the ligand-exchange reaction SiH<sub>2</sub>(CH<sub>3</sub>)[N(CH<sub>3</sub>)<sub>2</sub>] + BH<sub>3</sub> → SiH<sub>3</sub>N(CH<sub>3</sub>)<sub>2</sub> + BH<sub>2</sub>CH<sub>3</sub> in the gas phase was studied in PBE0-D3(BJ)//ωB97X-D3(BJ) (remark: not checked against measurements), where its 298 K reaction enthalpy equals -11.6 kJ/mol.

Within DD-PBE0 on HSE06 geometries, Nb on the Zr site complexed with La on the Zr site in baddeleyite (zirconia) (charge -1, spin 1/2, about C1 symmetry, nucleus: Zr with 7 O at 2.06 to 2.27 Å, 3.4 Å from the atom with the most spin) (remark: not checked against measurements) is found to have a quadrupolar coupling constant of ⁹¹Zr of -23.6 MHz.

Within HSE06//r2SCAN+rVV10, initially bare diamond(100), with symmetric dimers (2×1), after adsorbing 1.0 HCl per nm² (1.01 nm² cell) (remark: r2SCAN+rVV10 missed its lab check on level shifts; r2SCAN+rVV10's magnetism here may be an artefact) is found to have an E<sub>HOMO</sub> of the slab's top half (vs. vacuum level) of -6.29 eV and a conduction band minimum of the slab's upper half relative to vacuum of -3.70 eV.

The band of the in-plane vibration of H bonded to three Ru (the lower in wavenumber of 2 such; 2 modes per cell) at the reacting site after the step H2 → H* + H* (H2 dissociates at a bond to H) on Ru(0001), with a quarter layer of O in hcp hollows (2×2) (1.0 nm² cell) was studied in rev-vdW-DF2 (remark: not checked against measurements; the product may have lower forms), where its IR intensity per cell from the dynamic dipole normal to the surface equals 0.5 km/mol.

Within LAK on r2SCAN geometries, an O atom (bonded to 2 In and 2 Ga; 3.39 Å from the defect) at interstitial H (charge -1; as a hydroxyl; nearest metals Zn at 2.4 Å, Ga at 2.4 Å, Ga at 2.5 Å, Ga at 2.7 Å and In at 2.9 Å) in amorphous In-Ga-Zn oxide (In:Ga:Zn = 3:2:1) (remark: such values missed their lab check; a learned potential made the glass; metals trap two of the electrons, and in HSE06 such forms are almost never as stable as charge +1; includes a lasting rearrangement of the glass) is found to have a nuclear quadrupole coupling constant C_Q of ¹⁷O of -2.79 MHz.

the wet-etch step in which aqueous OH⁻ breaks the Al-P bond of the AlP cluster model Al(OH)<sub>2</sub>(H<sub>2</sub>O)-PH<sub>2</sub> (3 further explicit waters, etchant at 1 mol/L, hydrolysis) was studied in r2SCAN-D4/SMD//B3LYP-D4 (remark: this method missed its lab check; in ωB97M-V/SMD it lies below a neighboring minimum, so is no barrier from that side; includes the metal's uptake of water; the metal may hold too few waters), where its free energy of the hydrogen-transfer transition state TS2 with respect to the isolated reactants at 25 °C equals -75.0 kJ/mol.

Cr on the Ge site in rutile germanium dioxide (space group P4<sub>2</sub>/mnm, tetragonal) (net spin 2 μB at charge 0 and 3 μB at charge -1) was studied in r2SCAN meta-GGA, where its mass-weighted structural difference ΔQ = (Σ m<sub>i</sub> ΔR_i²)^½ between charge states 0 and -1 equals 0.82 amu^½ Å and its ΔR<sub>max</sub> between charge states 0 and -1 equals 0.06 Å.

Within r2SCAN+rVV10, SiF<sub>4</sub> adsorbed on a freestanding MoS<sub>2</sub> monolayer with one S vacancy per 16 top-layer S sites (coverage 0.72 per nm², intact) is found to have a Bader charge on the adsorbate (net, positive for electron loss) of -0.03 e and an adsorption-induced vacuum level shift of 0.01 eV.

N-covered W(110) at a coverage of 14.2 N atoms/nm², starting from the clean surface (0.85 nm² cell) was studied in RPBE//r2SCAN+rVV10 (remark: a rebuilt layer, which a real surface needn't reach; r2SCAN+rVV10 missed its lab check on level shifts), where its WF equals 4.61 eV and its work function shift with respect to the unmodified surface equals -0.03 eV.

the gas-phase ion-pair formation e⁻ + NEtMe2 → NMe2⁺ (rearranged) + C2H5⁻ + e⁻ (parent molecule: ethyldimethylamine) was studied in PBE0-D3(BJ)//ωB97X-D3(BJ) (remark: not checked against measurements), where its 0 K thermochemical threshold energy equals 9.38 eV.

rutile TiO<sub>2</sub> with 1 Ti replaced by Lu and 1 interstitial hydrogen in a supercell of 16 formula units (lowest arrangement found, stress-free, space group P1, the ideal rutile cell's axes a ≤ b, single domain at 0 K and fixed strain) was studied in DFT (PBEsol) (remark: the same calculation in r2SCAN+rVV10 missed its lab check; the rutile cell can't hold a distortion that may lower it; the cell is polar, so this may be a frozen ferroelectric's response; undoped rutile TiO2 comes out much too soft), where its minimum principal static relative permittivity equals 157, its intermediate principal static dielectric constant equals 208 and its highest principal value of the static permittivity tensor equals 331.

Within HSE06 hybrid DFT, W_Zn + H near the interface of amorphous HfO<sub>2</sub> on amorphous InGaZn<sub>4</sub>O<sub>7</sub> (0.3 Å into the amorphous HfO2 from interface 1) (remark: one site in one model; one charge is only metastable; the glass itself may hold the carrier; the passivant doesn't stay bonded at the defect; includes a wider rearrangement of the stack; its depth differs with its charge; this method missed its lab check) is found to have a (+4/+1) charge transition level above the VBM of amorphous InGaZn<sub>4</sub>O<sub>7</sub> of 3.40 eV.

As substituting for Al at the Al core of a 30° Shockley partial in AlAs (aluminum arsenide) (space group F-43m, cubic) (Burgers vector 1/6⟨112⟩, line along ⟨110⟩, glide plane (111), core structure: glide set, with its core atoms paired along the line, one defect per 16.1 Å of line) was studied in HSE06 on r2SCAN geometries (remark: the same calculation in r2SCAN missed its lab check in Si; includes the potential of a charged line, which depends on the cell), where its dislocation binding energy for a Fermi level 0.86 eV above the valence band maximum, positive if attractive equals 2.00 eV and its dislocation binding energy for a Fermi level 1.83 eV above the valence band maximum, positive if attractive equals 1.34 eV.

Within r2SCAN+rVV10, Be-Ge codoped zincblende GaN with 12.5% and 12.5% of the cations replaced, respectively (stress-free, one quasi-random Ga36Be6Ge6N48 cell) (remark: not checked against measurements) is found to have a unit-cell parameter a of 4.420 Å.

Within binary-encounter-Bethe (BEB) theory on G0W0 levels//ωB97X-D3(BJ), gaseous PtF(acac) (name: (acetylacetonato)fluoroplatinum) (remark: not checked against measurements) is found to have a maximum total electron-impact ionization cross section of 23.6 Å² and an electron energy at the ionization cross section maximum of 82 eV.

Within G0W0@r2SCAN + r2SCAN+rVV10 relaxation energies, interstitial Ta in As<sub>2</sub>Se<sub>3</sub> (arsenic triselenide) (space group C2/m, monoclinic) (remark: a lower state may be missing; the guest may have taken a host atom's site; spin-orbit coupling matters here, and is left out; less sure for a partly filled d or f shell; a charge may not be stable; an unsure finite-size correction; not converged with the cell's size; not checked against measurements) is found to have a transition level ε(5+/4+) measured from the VBM of 0.08 eV.

[Cu(C<sub>2</sub>H<sub>8</sub>N<sub>2</sub>)<sub>3</sub>]2+ in water (octahedral, doublet, ligand bound by 6 amine N; ligand, in any protonation state: ethylenediamine) was studied in B3LYP-D4/C-PCM with no outer waters, where its minimum Cu–N_amine distance equals 2.080 Å and its longest bond length from Cu to the ligand's amine N equals 2.439 Å.

Within B3LYP-D4/C-PCM, the fourth first-order saddle point for rupture of the Si-N bond of the SiF<sub>3</sub>-NHSi(NH<sub>2</sub>)<sub>3</sub> cluster (a model of silicon nitride) by HF in aqueous solution (3 further explicit waters, etchant at 1 mol/L, associative path; at this point: Si-N breaks) is found to have a length of the Si–N bond to the leaving group of 3.035 Å and a magnitude of the unstable-mode frequency of 55 cm⁻¹.

interstitial H in amorphous In-Al-Zn oxide (In:Al:Zn = 3:1:2) (154-atom sample no. 1, Fermi level at the conduction band minimum, against ½H2) was studied in DD-PBE0 (remark: a learned potential made the glass; not checked against measurements), where its E<sub>form</sub> (q = +1, most stable site) equals -0.70 eV and its E<sub>form</sub> at the most stable site (q = -1, hydride only for q = -1) equals 0.26 eV.

Within LDA on rescaled PBEsol geometries, the (2 2 3) face of TiN (titanium nitride) (space group Fm-3m, cubic) (unreconstructed, vicinal to Ti-ended (111), lowest-energy edge termination in PBEsol at midway chemical potentials, whose least coordinated atom is N with 3 neighbours, with 1.3 more N atoms per period than the crystal and its terraces would have) (remark: not checked against measurements) is found to have a work function Φ of 4.5 eV. Experimentally, TiN (Fm-3m) has a work function of 4.5 eV (approximate value).

Within r2SCAN+rVV10, a Ga atom (in C2H6Ga; bonded to H and C, and to 2 O of the surface) of the adsorbed product of the step O-GaEt2* → O-GaHEt* + CH2=CH2 (earlier: GaEt3 binds at O-H and loses Et as C2H6) on (101) surface of α-cristobalite SiO<sub>2</sub> with a single-silanol density of 4.9 nm⁻² (coverage 0.61 per nm²) (remark: the product may have lower forms) is found to have a gallium–hydrogen bond length of 1.56 Å, a gallium–carbon bond length of 1.95 Å, a minimum Ga–O bond distance to the substrate of 1.84 Å, a d<sub>max</sub>(Ga–O) to the surface of 2.19 Å and a vertical distance above the highest heavy atom of the adsorbate-free surface of 1.0 Å.

Within ωB97M-V//r2SCAN+rVV10, the reaction O-H* + WF6 → O-WF5* + HF (first ligand exchange) on amorphous Al<sub>2</sub>O<sub>3</sub> surface with an OH density of 7.2 nm⁻² (1.11 nm² cell) (remark: not checked against measurements; one patch of a glass that a learned potential made) is found to have a reaction energy at the most stable site found, from separated reactants to separated products of -1.04 eV.

The etch reaction GaF3(s) + en(g) → GaF3(en)(g) (en = ethylenediamine) of bulk GaF3 (space group R-3c) was studied in RPBE//r2SCAN+rVV10 (remark: only r2SCAN+rVV10 has a lab check's verdict), where its overall ΔE per removed atom equals -0.29 eV.

Within HSE06-D3(BJ)//r2SCAN+rVV10, the reaction Y(OCH3)* + F* + CH3OH(g) → Y(OCH3)2* + HF(g) at a top Y atom (originally bonded to 8 F) on YF<sub>3</sub> surface with (010) orientation (1.66 nm² cell) (remark: not checked against measurements) is found to have a ligand uptake energy (negative = exothermic) of 0.46 eV.